Simulation summary

When ordered In0.5Ga0.25Al0.25P (P3m1, No. 156) (at 6 gigapascals) is calculated with PBEsol+SOC, the lowest zone-centre optic mode frequency (negative when imaginary) is 38.29 cm⁻¹.
We ran DFT (r2SCAN) on Cd2ZrO4 (Pbam, No. 55) (constrained to the Ca2ZrO4 lattice) and found that its lowest zone-centre optic mode frequency (negative when imaginary) is 64.77 cm⁻¹, its ⟨ε_∞⟩ is 4.863 and its directionally averaged long-wavelength refractive index is 2.205.
We ran DFT (PBEsol) on ordered In0.2Sc0.2Al0.6N (R3m, No. 160) (+2.4% [0001] uniaxial strain, lateral dimensions fixed) and found that its lowest zone-centre optic mode frequency (negative when imaginary) is 71.40 cm⁻¹, its ⟨ε_∞⟩ is 5.887 and its directionally averaged long-wavelength refractive index is 2.426.
We ran DFT (PBEsol) on VCo3Al2 (P4/mmm, No. 123) (under uniaxial strain of -1.2% in the [001] direction) and found that its lowest zone-centre optic mode frequency (negative when imaginary) is 154.2 cm⁻¹.
When Ba2Y2O5 (C2/m, No. 12) is calculated with DFT (r2SCAN), the lowest zone-centre optic mode frequency (negative when imaginary) is 86.51 cm⁻¹, the ⟨ε_∞⟩ is 3.913 and the directionally averaged long-wavelength refractive index is 1.978.
When YRuSi (P4/nmm, No. 129) is calculated with hybrid DFT (HSE06), the lowest zone-centre optic mode frequency (negative when imaginary) is 129.8 cm⁻¹.
We ran PET-MAD-S 1.6 (machine-learned potential) on In2GaNAs2 (I-4m2, No. 119) and found that its lowest zone-centre optic mode frequency (negative when imaginary) is 60.88 cm⁻¹.
When ordered HgS0.25Te0.75 (Cm, No. 8) is calculated with DFT (r2SCAN), the lowest zone-centre optic mode frequency (negative when imaginary) is 14.32 cm⁻¹.
When MgCu4Zn2Ga (P4/mmm, No. 123) is calculated with hybrid DFT (HSE06), the lowest zone-centre optic mode frequency (negative when imaginary) is 42.39 cm⁻¹.
When Y6O (P-31m) is calculated with SevenNet-l3i5 (machine-learned potential), the lowest zone-centre optic mode frequency (negative when imaginary) is 77.88 cm⁻¹.
When ordered Ga0.2Al0.8P0.4As0.6 (I-4m2, No. 119) (under uniaxial strain of +1.5% in the [110] direction) is calculated with DFT (r2SCAN), the lowest zone-centre optic mode frequency (negative when imaginary) is 78.55 cm⁻¹, the ⟨ε_∞⟩ is 8.308 and the directionally averaged long-wavelength refractive index is 2.882.
We ran MACE-MPA-0 (machine-learned potential) on SnHg2MgTe4 (I-4, No. 82) and found that its lowest zone-centre optic mode frequency (negative when imaginary) is 14.89 cm⁻¹.
We ran SevenNet-0 (machine-learned potential) on BaRh2Mg3 (P6/mmm, No. 191) (remark: doubtful: it relaxed to a cell whose proportions differ from the given one's by over 8%) and found that its lowest zone-centre optic mode frequency (negative when imaginary) is 60.28 cm⁻¹.
We ran DFT (PBEsol) on CuPSe (Pnma, No. 62) (remark: metallic, and in good metals electrons carry most of the heat; the lattice part leaves out scattering by electrons, so may be too high) and found that its lowest zone-centre optic mode frequency (negative when imaginary) is 45.15 cm⁻¹, its average lattice thermal conductivity at 300 K is 6.704 W m-1 K-1 and its mean κ_lat of the monoisotopic crystal at T = 300 K is 6.806 W m-1 K-1.
When Sr6ZrSe8 (Fm-3m, No. 225) is calculated with DFT (PBEsol), the lowest zone-centre optic mode frequency (negative when imaginary) is 57.69 cm⁻¹, the ⟨ε_∞⟩ is 5.621, the average lattice thermal conductivity at 300 K is 3.325 W m-1 K-1, the mean κ_lat of the monoisotopic crystal at T = 300 K is 3.378 W m-1 K-1, the directionally averaged long-wavelength refractive index is 2.371 and the birefringence (n_e − n_o) is 0.000.
We ran r2SCAN+D3(BJ) on Mg2SeCl2 (P-3m1) and found that its lowest zone-centre optic mode frequency (negative when imaginary) is 99.99 cm⁻¹, its average lattice thermal conductivity at 300 K is 4.828 W m-1 K-1, its κ_lat ⊥ c at 300 K is 6.609 W m-1 K-1, its lattice thermal conductivity κ_L along c at 300 K is 1.264 W m-1 K-1 and its mean κ_lat of the monoisotopic crystal at T = 300 K is 4.933 W m-1 K-1.